Calculations on the band of the O-C stretch of CH3 bonded to O (one mode per cell) at the reacting site after the step MeOH → OMe* + H* (MeOH dissociates at a bond to H) on Ru(0001), with a quarter layer of O in hcp hollows (2×2) (1.0 nm² cell) with GGA-PBEsol (remark: such values missed their lab check in r2SCAN+rVV10; the product may have lower forms) yield a harmonic wavenumber of 1008 cm-1. With PBEsol ΔSCF on r2SCAN+rVV10 geometries, we obtain for a C atom (in C2H5Zn; bonded to 3 H and C) of the adsorbed product of the step Si-H* + ZnEt2 → Si-ZnEt* + C2H6 on Si0.5Ge0.5(100)-(2×1), with one H on each dimer atom (coverage 0.82 per nm²) (remark: not checked against measurements; one random arrangement of the alloy; the product may have lower forms) a core-level C 1s binding-energy shift (relative to C bonded to 3 H and C in gaseous ZnEt2) of -1.15 eV. Calculations on the reaction Si2Cl6* → SiCl2SiCl3* + Cl* on Si-terminated CoSi2(111) precovered with 5.4 CH2CHCH2 per nm² (1.12 nm² cell) with harmonic transition-state theory on optB88-vdW//rev-vdW-DF2 (remark: the same calculation in rev-vdW-DF2 missed its lab check on clean surfaces' barriers; the barrier may be too high, as the path starts above the reactants' lowest state; the surface itself rearranges; the layer rearranges into a higher form than its reference, and a lower one may exist; the barrier may be too low, as DFT didn't follow the whole path; may be too fast, as any rise to the separated fragments isn't counted) yield a log10 of the reaction probability per collision from the gas (300 °C, if the layer doesn't block it) of -7.9. Calculations on an O atom (bonded to 1 Ga and 2 Zn at 1.83 to 1.97 Å) in amorphous oxide of Ga and Zn in the atomic ratio 1:2 (melt-quench model no. 5, without defects) with r²SCAN (remark: such values missed their lab check; a learned potential made the glass; the sign means little, as η is near 1) yield a quadrupole coupling C_Q of ¹⁷O of 4.20 MHz and a field-gradient asymmetry η of 0.90. With ωB97X-D3(BJ), we obtain for gaseous W(O)Et4⁻ (doublet, anion of: tetraethyloxotungsten) a W-O distance of 1.711 Å, a shortest W-C distance (center to ligand) of 2.200 Å, a longest W-C distance (center to ligand) of 2.221 Å, a smallest C-W-C angle of 82 degrees, a largest C-W-C angle of 145 degrees and a smallest C-W-O angle of 107 degrees. With HSE06-D3(BJ)//r2SCAN+rVV10, we obtain for the reaction NH2* + N2H4 → NHNH2* + NH3 (surface group's replacement) on GaN(10-10) with full NH2 coverage of the surface Ga sites and full H coverage of the surface N sites (one per site) (lateral cell area of 0.99 nm²) (remark: not checked against measurements; a lower path may exist) an activation barrier (from the adsorbed state) of 1.92 eV, a transition-state energy (relative to the separated reactants) of 1.32 eV and a reverse barrier (from the adsorbed products) of 1.71 eV. Calculations on the ligand transfer F* + Hacac → acac* + HF, which hands acac to a top Hf atom (originally bonded to 6 F) on HfF4(-111) (A = 1.78 nm² per surface cell) with transition-state theory on ωB97M-V//r2SCAN+rVV10 (remark: r2SCAN+rVV10 missed its lab check on barriers) yield a log10 of the rate constant of crossing the barrier in s⁻¹ (from the adsorbed state, 150 °C) of 2.6, a log10 of the rate constant of crossing the barrier in s⁻¹ (from the adsorbed state, 250 °C) of 4.5 and a log10 of the rate constant of crossing the barrier in s⁻¹ (from the adsorbed state, 350 °C) of 5.7. With harmonic transition-state theory on rev-vdW-DF2, we obtain for the reaction MoCp(CO)2* → MoCp(CO)* + CO* on Mo(111) (remark: this method missed its lab check on barriers; an adsorbate's ring lies on the surface, and has nearly left its metal; the saddle has no imaginary mode on a rigid slab) a log10 of the backward rate constant in s⁻¹ (300 °C, per site at unit coverages) of 9.1. Calculations on Ga substituting for Zr adjacent to Cl substituting for O in monoclinic ZrO2 (space group No. 14) (charge -1, spin 1/2, on the O site with 3 Zr at a mean 2.09 Å, about C1 symmetry, nucleus: Zr with 7 O at 2.07 to 2.27 Å, 3.18 Å from the atom with the most spin) with r2SCAN on HSE06 geometries (remark: this charge is never the stable one) yield a net spin on the atom (in its Voronoi cell) of 0.168 electrons. With RPBE ΔSCF on r2SCAN+rVV10 geometries, we obtain for a Cl atom (bonded to Ti of the surface; one of 2 alike) of the adsorbed product of the step TiCl3* → TiCl2* + Cl* (earlier: TiCl4 dissociates at its bond to Cl) on bare TiN (100) substrate (surface concentration Γ = 0.86 nm⁻²) (remark: its lab check passed, but had no case like this; the product may have lower forms) a core-level Cl 2p3/2 binding energy (from the Fermi level, calibrated to one measured line) of 197.94 eV. Calculations on an added Rh atom in a-Nb2O5 (charge state +3, averaged over cells) with r2SCAN+rVV10 on r2SCAN geometries (remark: not checked against measurements; a learned potential made the glass) yield a barrier to migrate 10 Å from its lowest site of 2.62 eV. With r²SCAN, we obtain for an In atom (bonded to 4 O; to 5 O without the defect; 2.91 Å from the defect) at an O vacancy holding one H (charge +1; as H on metal; the missing O was bonded to 1 In, 1 Ga and 1 Zn; nearest metals Zn at 2.0 Å, Ga at 2.0 Å, In at 2.9 Å, Ga at 3.1 Å and Ga at 3.2 Å) in amorphous In-Ga-Zn oxide (In:Ga:Zn = 1:2:1) (remark: such values missed their lab check, which had only other elements; a learned potential made the glass; the sign means little, as η is near 1) a quadrupole coupling C_Q of ¹¹⁵In of -184 MHz and a field-gradient asymmetry η of 0.99. Calculations on SiH2I2* → SiHI2* + H* on Ni/Si-terminated NiSi(111) with 0.6 iPr-dad per nm² (1.54 nm² cell, iPr-dad: 1,4-diisopropyl-1,4-diazabutadiene) with RPBE//rev-vdW-DF2 (remark: not checked against measurements; an adsorbed state may be short-lived) yield a reaction energy (each species adsorbed separately) of -0.41 eV. With r²SCAN, we obtain for the recoil ejection of WO from the surface of (110) surface of tungsten, initially bare, with 4.7 oxygen atoms added per square nanometer (outward-normal kick to the whole WO group incl. shared ligands, 10 W-W, 1 W-O and 2 O-W bonds to the surface, W 1.15 Å below the highest atom, 0.85 nm² cell, 0 K) a mean Bader charge of the O bonded to it (before the kick) of -1.06 e and a mean Bader charge of the W bonded to it (before the kick) of 0.21 e. With HSE, we obtain for antisite Si on the C sublattice adjacent to Mg substituting for Si in 4H-SiC (4H polytype, charge +1, spin 1/2, on the hexagonal site of Si and the quasi-cubic site of C, about Cs symmetry, nucleus: Mg with 6 C at 1.97 to 2.59 Å and 5 Si at 2.32 to 2.54 Å, part of the defect, 2.46 Å from the atom with the most spin) (remark: this charge is never the stable one) a quadrupole coupling eQVzz/h of ²⁵Mg of -10.3 MHz, a field-gradient asymmetry η of 0.63, a net spin on the atom (in its Voronoi cell) of 0.004 electrons, a net p spin on the atom (in its PAW sphere) of 0.001 electrons and a net d spin on the atom (in its PAW sphere) of 0.001 electrons. With r²SCAN, we obtain for substitutional Fe on the Ge site at a perfect screw dislocation in Ge (space group No. 227) (Burgers vector 1/2⟨110⟩, line along ⟨110⟩, core structure: glide set, reconstructed with a double period, one defect per 16.1 Å of line) a distance from Fe to its nearest atom (at the core, charge -1) of 2.40 Å, a Löwdin charge of Fe (at the core, charge -1) of 0.80 e, a Hirshfeld moment of Fe (at the core, charge -1) of 2.79 μB, a distance of its best site from the core's centre (charge -1) of 2.9 Å and an excess Voronoi volume of its best site in the clean core (charge -1) of 5.4 %.